First-principles data

Task: estimate the PET-OMAD-S (machine-learned potential) result for a v_Hf[0] center in trigonal Hf3PtAl3Ge2 in P31m (27 atoms per supercell, pure elements as reference).
Answer: formation energy 1.72 eV

Task: estimate the r²SCAN+SOC result for a neutral Si interstitial in Ge2Si5C5 in P3m1 (48-atom cell, from the pure elements) (remark: doubtful: it includes the strain energy of another functional's geometry).
Answer: formation energy 2.09 eV

Q: What does HSE06 hybrid DFT give for a v_Y[0] center in rhombohedral YLuSc2O6 in R3 (40 atoms per supercell, pure elements as reference)?
A: The formation energy is 13.95 eV.

Task: estimate the r²SCAN+SOC result for a v_Mo[0] center (site 1 of 2) in trigonal Ta3Nb2Mo2P7 in P3m1 (42 atoms per supercell, pure elements as reference) (remark: doubtful: it includes the strain energy of another functional's geometry).
Answer: formation energy 3.20 eV

Task: estimate the DFT-LDA result for a He_i[0] center in tetragonal Ca5Ge3 in I4/mcm (32-atom supercell, Ge-rich conditions) (remark: doubtful: it includes the strain energy of another functional's geometry).
Answer: formation energy 0.35 eV

Task: estimate the DFT (PBEsol) result for a W_Cu[0] center (14-fold site) in orthorhombic WRuCu2Al6 in Amm2 (30 atoms per supercell, pure elements as reference).
Answer: formation energy 0.32 eV

Task: estimate the r2SCAN meta-GGA result for a neutral Ti vacancy (next to 4 Co, 4 Ru, 1 Ta and 5 Ti) in Ti3Ta2Ru4Co in P4mm (40-atom cell, from the pure elements).
Answer: formation energy 2.41 eV

Q: What does HSE06 hybrid DFT give for a Se_i[0] center in rhombohedral Cd5Zn2S6Se in R3m (42 atoms per supercell, pure elements as reference)?
A: The formation energy is 2.04 eV.